First-principles data

CoSi2 in Fm-3m, Cr incorporated on the Co sublattice (CrCo) by RPBE (remark: it's magnetic in only some functionals) => local magnetic moment of the Cr defect atom, positive when parallel to the cell's total moment 1.51 μ_B
amorphous multicomponent oxide with In, Ga and Zn cations in a mole ratio of 1:1:2, Zn atom (bonded to 4 O; 3.08 Å from the defect) at an O vacancy (charge +2; the missing O was bonded to 2 Ga and 1 Zn; nearest metals Ga at 2.1 Å, Zn at 2.4 Å, Zn at 3.1 Å, Ga at 3.2 Å and Zn at 3.5 Å) by r²SCAN (remark: not checked against measurements; a learned potential made the glass; without the cell's charged background, about 0.2 eV higher per unit of positive charge; with the core hole its sign may differ) => ΔE_B(Zn 1s, initial state) with respect to the pristine-film Zn average 0.03 eV, change in the atom's initial-state Zn 1s binding energy on introducing the defect 0.07 eV
amorphous multicomponent oxide with In, Ga and Zn cations in a mole ratio of 2:1:1, O atom (bonded to 2 In, 1 Ga and 1 Zn at 1.93 to 2.16 Å) (the higher in coupling of 2 such), quenched, defect-free, sample ID 2 by HSE06 on r²SCAN geometries (remark: such values missed their lab check; a learned potential made the glass; the sign means little, as η is near 1) => ¹⁷O QCC (C_Q) -0.96 MHz
gas-phase dissociative ionization e⁻ + BHMe → BH⁺ + CH3 + 2 e⁻ by PBE0-D3(BJ)//ωB97X-D3(BJ) (remark: not checked against measurements) => thermochemical threshold at 0 K 13.42 eV
thermal ALD recipe for RhAl that alternates RhCl3 (first) and AlH3(N(CH3)3) (second) on (110)-oriented, Al/Rh-terminated RhAl, doses: 10 Pa for 2 s then 100 Pa for 10 s, with 5 s purges by a mean-field microkinetic model on RPBE//rev-vdW-DF2 (worse than guessing on published processes) (remark: this model missed its lab check; growth from the precursor alone may be false; saturation is unsure, as dense layers rebuild the surface; growth, off the film's composition; the co-reactant alone keeps depositing its own metal) => net growth per cycle (GPC) of Al at 100 °C 17 atoms/nm², net growth per cycle (GPC) of Rh at 100 °C 11 atoms/nm²
amorphous Ru37Ta37N26 with an Ta vacancy, averaged over sites by PBEsol on r²SCAN geometries (remark: not checked against measurements; a learned potential made the glass; only 2 sites gave a value; sites were chosen for an easy hop of the host's atom) => ΔE‡ for a neighboring Ta atom hopping into the vacancy 1.55 eV
gaseous RuBr2(CO)2, name: dibromodicarbonylruthenium by binary-encounter-Bethe (BEB) theory on Hartree-Fock orbitals with an ωB97M-V threshold (remark: not checked against measurements; Hartree-Fock's electronic state may differ from DFT's) => electron-impact ionisation rate coefficient for Maxwellian electrons at kT = 2 eV 5.9e-16 m³/s, electron-impact ionisation rate coefficient for Maxwellian electrons at kT = 3 eV 4.3e-15 m³/s, electron-impact ionisation rate coefficient for Maxwellian electrons at kT = 5 eV 2.6e-14 m³/s, electron-impact ionisation rate coefficient for Maxwellian electrons at kT = 10 eV 1.2e-13 m³/s
gaseous Cu(thd), thd: 2,2,6,6-tetramethyl-3,5-heptanedionato by ωB97M-V//PBE0-D3(BJ) => spin multiplicity of the lowest-energy spin state 1
organosilica glass (SiCOH) with equimolar CH3 and Si (model composition Si22C22O33H66), reaction Si-O + HF → Si-F + H-O of one molecule with one Si-O bond, attack at the Si of one SiO3C1 unit, 1.63 Å bond taken as typical, leaving O shared by 2 Si with a bridging angle of 133° by rev-vdW-DF2 on r²SCAN+rVV10 geometries (remark: not checked against measurements; the glass is a bond-switching model) => initial-state energy (molecule next to the bond) referenced to the free gas and the bare glass -0.24 eV
reaction W((CH3)3CN)2(N(CH3)2)2* → W((CH3)3CN)2(N(CH3)2)* + N(CH3)2* on Si-terminated tetragonal WSi2(112) by harmonic transition-state theory on r²SCAN+rVV10//rev-vdW-DF2 (remark: the same calculation in rev-vdW-DF2 missed its lab check on barriers) => decadic logarithm of the forward rate coefficient in s⁻¹ at 200 °C 5.8, decadic logarithm of the forward rate coefficient in s⁻¹ at 300 °C 7.2, decadic logarithm of the forward rate coefficient in s⁻¹ at 400 °C 8.1, base-10 logarithm of the per-site reverse rate constant in s⁻¹ at 300 °C and unit coverages -8.4, log10 of the reaction probability per gas-surface collision at 300 °C 0.0
gas-phase DEA reaction WCl2Br3 + e⁻ → WClBr3⁻ + Cl by B2GP-PLYP-D3(BJ)//ωB97X-D3(BJ) (remark: not checked against measurements) => thermochemical threshold at 0 K 0.68 eV
clean Ir(111), Cl atom (bonded to 3 Ir of the surface) of the adsorbed product of the step MoO2Cl2 → MoO2Cl* + Cl*, at a coverage of 0.98/nm² by r²SCAN+rVV10 (remark: the product may have lower forms) => length of the shortest bond from chlorine to surface iridium 2.46 Å, distance from Cl to the farthest surface Ir atom bonded to it 2.51 Å, vertical offset Δz from the highest non-H atom of the pre-adsorption surface 1.9 Å
baddeleyite (O2Zr), Fe incorporated on the Zr sublattice (FeZr), charge 0, spin 2, about C1 symmetry, nucleus: O with 1 Fe at 2.03 Å and 2 Zr at 2.08 to 2.14 Å, 2.03 Å from the atom with the most spin by HSE (remark: the ground state is unsure) => a_iso(¹⁷O) -19.3 MHz, ¹⁷O anisotropic hfi parameter (A∥ − a)/2 -4.11 MHz, electric quadrupole interaction constant eQV_zz/h of O-17 -2.75 MHz, η 0.27, site spin magnetisation (Voronoi-cell integration) 0.159 electrons, atomic s spin population ρ_s (PAW sphere) 0.010 electrons
α-quartz O2Si in P3_221, C–H complex (C_O–H_i), C1 geometry, q = 0 by PBEsol at r²SCAN's lattice => d(C–H) at the defect 1.099 Å
V in Im-3m, O trapped at a vacancy, vacancies in equilibrium, under 1 bar each of H2O and H2, if no compound forms by RPBE on rescaled r²SCAN geometries (remark: not checked against measurements; run without spin, though r2SCAN would give the crystal moments) => log₁₀ c_eq (dissolved O atoms per host atom, T = 100 °C) -5.1, log₁₀ c_eq (dissolved O atoms per host atom, T = 400 °C) -3.5, log₁₀ c_eq (dissolved O atoms per host atom, T = 800 °C) -2.6
InIrLi2 in F-43m by RPBE + Boltzmann transport with electron-phonon scattering (remark: the same calculation in r2SCAN missed its lab check) => phonon-limited electrical resistivity at 295 K 8.60 uOhm cm, electron mean free path λ at 295 K, from the ρλ product and the phonon-limited resistivity 14.0 nm
gas-phase ion-pair formation e⁻ + SiH2(OMe)2 → SiH(OMe)2⁺ + H⁻ + e⁻ by PBE0-D3(BJ)//ωB97X-D3(BJ) (remark: not checked against measurements) => thermochemical threshold at 0 K 9.68 eV
N replacing O in the Ti3AlC(001)/m-HfO2(001)/Ti3AlC(001) MIM stack, 8.7 angstrom from the electrode's outer atomic plane at interface no. 1, inside monoclinic HfO2, bonding partners 3 Hf, 7.5×10¹³ per square centimetre by LAK (remark: one site in one model) => equilibrium defect charge state at the electrode's Fermi level -1 e, defect-to-electrode electron transfer (Bader charge analysis) -0.17, net Bader charge of the N atom -1.73 e
amorphous indium gallium oxide with an atomic In:Ga ratio of 1:5, O atom (of a hydroxyl; neighbours Ga at 1.91 Å (which has 4 O), Ga at 1.97 Å (5 O); H at 0.999 Å; 1.0 Å from the defect) at interstitial H (charge +1; as a hydroxyl; nearest metals Ga at 2.3 Å, Ga at 2.4 Å, Ga at 2.5 Å, In at 3.1 Å and In at 3.2 Å) by r²SCAN (remark: such values missed their lab check; a learned potential made the glass) => ¹⁷O QCC (C_Q) 4.92 MHz, quadrupole asymmetry parameter η 0.78
C on O's site near the interface of amorphous SiO2 on amorphous InGaZnO4 (model 2), 2.0 Å into the amorphous InGaZnO4 from interface 1 by HSE (remark: one site in one model; a metastable level; the glass itself may hold the carrier; a nearby site is lower; a lower state of another sort isn't counted; includes a wider rearrangement of the stack; this method missed its lab check) => +2/+1 trap level above the valence band edge of amorphous InGaZnO4 2.28 eV
amorphous multicomponent oxide with In, Ga and Zn cations in a mole ratio of 1:2:1, O vacancy holding one H (charge 0; as H on metal; the missing O was bonded to 1 In and 2 Ga; nearest metals Ga at 1.9 Å, In at 2.1 Å, Ga at 2.6 Å, Zn at 2.7 Å and In at 3.3 Å) by r²SCAN (remark: not checked against measurements; a learned potential made the glass; this form is never the stable one in HSE06) => standard deviation of the full EPR spectrum due to In, Ga and H hyperfine splittings 229.0 mT, residual In, Ga and H hyperfine-induced ESR width without the dominant nucleus (SD of the full spectrum about its centre) 26.4 mT, spin participation ratio (as a fraction of a cell of about 170 atoms) 0.043
clean Mo(110), ordered monolayer of the alkyne C20H38 (R-C≡CH → RCC* + ½ H2, R = octadecyl), 4.77 molecules per square nanometre, with 1 in the computational cell by BEEF-vdW on rev-vdW-DF2 geometries (remark: this kind of calculation missed its lab check; such changes were mostly too negative) => work-function modification Δϕ due to the coating -0.70 eV
amorphous multicomponent oxide with In, Ga and Zn cations in a mole ratio of 2:2:1, O atom (bonded to 1 In, 1 Ga and 1 Zn; 3.35 Å from the defect) at interstitial H (charge +1; as a hydroxyl; nearest metals Ga at 2.3 Å, Ga at 2.5 Å, Ga at 2.6 Å, In at 2.7 Å and In at 3.5 Å) by r²SCAN (remark: not checked against measurements; a learned potential made the glass; includes a lasting rearrangement of the glass; without the cell's charged background, about 0.2 eV higher per unit of positive charge; with the core hole its sign may differ) => ΔE_B(O 1s, initial state) with respect to the pristine-film O average -0.80 eV, change in the atom's initial-state O 1s binding energy on introducing the defect 0.06 eV
clean (10-10)-oriented AlN surface, surface N atom (bonded to H and 3 Al; level with the adsorbate-free surface's top heavy atom) beside reacted acetic acid (split into C2H3O2 (on Al) and H (on N)), at a coverage of 1.08/nm² by r²SCAN+rVV10 (remark: other products may be lower) => internuclear distance of the nitrogen-hydrogen bond 1.02 Å, min. N-Al bond distance 1.89 Å, maximum N–Al bond length 1.91 Å